DFT results

Crystal; Case; Functional; Remark; Result
RP-structured Sr4Hf3O10; (001) epilayer with -2% biaxial strain, sp. gr. P21/c; r²SCAN+rVV10; "not checked against measurements; the Ruddlesden-Popper cell can't hold tilts that may lower it"; "strain energy relative to the unstrained cell 119.6 meV per formula unit; average in-plane normal stress (positive in tension) -3.4 GPa"
Cl substituting for Al at the Σ5 (310)[001] symmetric tilt grain boundary in CsCl-type IrAl; substituting on the most compressed Al site, one solute atom per 0.85 nm²; r2SCAN meta-GGA; not checked against measurements; solute binding energy relative to a substitutional site in bulk IrAl, negative if bound 0.65 eV